* RaB2O4 (Pnnm, No. 58), (100) slab: r2SCAN+rVV10 surface energy per unit area 0.8 J m⁻²
* MgNiAl6V8O32 (R3): r2SCAN+rVV10 density ρ 3.42 g/cm^3, E_hull (compound itself excluded from the hull) 128 meV atom⁻¹, cohesive energy (E_coh) 5.94 eV atom⁻¹
* CaSiF6 (R-3, No. 148): r²SCAN magnetic moment per atom 0.0 μ_B/atom
* RbZr6O12 (R-3, No. 148): PBEsol B_0 116 GPa